Task: estimate the HSE result for hydrogen interstitial defect in a-In-Sc-O, In/Sc = 5/1 (averaged over 3 sites, each with 3 In neighbours) (remark: a learned potential made the glass; probably too shallow; leaves out levels buried in the valence band).
Answer: filled Kohn-Sham level of H relative to the conduction band minimum (charge -1) -2.18 eV